DFT results

compound & space group & case & method & remark & result \\
\hline
GdIrGa5 & P4/mmm & - & r²SCAN & - & net magnetic moment μ 0.00 Bohr magnetons per atom \\
CuZn2GaTe4 & I-42m & - & strained cells' levels (r2SCAN, without spin-orbit coupling) & - & deformation potential constant for holes 2.0 eV \\
ordered TbSe0.5S0.5 & R-3m & - & r²SCAN & - & rigidity modulus 43 GPa; tensile modulus 113 GPa \\
Cs3KHg2F9 & P-3m1 & - & r2SCAN+rVV10 & - & calculated VBM–CBM gap 0.00 eV \\
Sr2Hf7O16 & R-3 & - & r2SCAN0 & - & net magnetic moment μ 0.00 Bohr magnetons per atom \\
KDyTe2 & R-3m & - & r²SCAN & - & density ρ 5.34 g/cc; energy relative to competing phases -151 meV per atom \\
Co2FeO4 & Imma & - & Meep, on r2SCAN+U with the gap of HSE06 & - & extinction ratio of the wire-grid polariser at a wavelength of 365 nm 3.5 dB; wire-grid polarizer transmittance at 365 nm 91 % \\
Sm4N2S3 & C2/m & - & r²SCAN & - & bulk modulus K 79 GPa \\
Sr4SnN4 & C2/c & - & r²SCAN & - & atomic volume 19.6 Å^3/atom \\
CuInSiTe4 & I-4 & - & r2SCAN+rVV10 & - & rigidity modulus 18 GPa; tensile modulus 46 GPa \\
K2MnCr2S6 & Cm & temperature: 300 & r²SCAN & - & Γ_4ph/Γ_total of heat-carrying phonons at 300 K (r2SCAN, BTE) 8.0 %; phonon mean free path at which the normalized cumulative κ_L reaches 0.5 (BTE with r2SCAN, T = 300 K) 15.3 nm \\
orthorhombic lanthanum vanadite & - & (010) face & r²SCAN & may be polar & surface formation energy 1.53 J/m2 \\